{"compound": "ZnCoFe4O8", "space_group": "R3m", "method": "r²SCAN+U", "bulk modulus K [GPa]": 188}
{"compound": "Cr2Rh5", "space_group": "C2/c", "system": "(31-2) facet", "method": "r²SCAN", "vacuum work function [eV]": 4.8}
{"compound": "Sc2NS", "space_group": "P63/mmc", "method": "derived from ABINIT (r²SCAN) and from the RPA on formation and cohesion (on r²SCAN's orbitals)", "discrepancy in energy of formation between the random-phase approximation and the exchange-correlation functional [eV per atom]": 0.07}
{"compound": "AsSe2", "space_group": "C2", "method": "r²SCAN+rVV10", "calculated smallest valence-to-conduction band separation at the same k-point [eV]": 1.40}
{"compound": "NaBiO2", "space_group": "C2/c", "method": "HSE", "calculated smallest valence-to-conduction band separation at the same k-point [eV]": 2.00}
{"compound": "YMoO3", "space_group": "Pnma", "method": "DFT (HSE06)", "bandgap of the HSE06 calculation used as input to G0W0 [eV]": 2.86}
{"compound": "Ir3Si2", "space_group": "P-6m2", "system": "(11-24) facet", "method": "r²SCAN", "surface formation energy [J/m2]": 0.6}
{"compound": "InSiS3", "space_group": "P-31m", "method": "r²SCAN+rVV10", "net magnetic moment μ [μB/atom]": 0.0}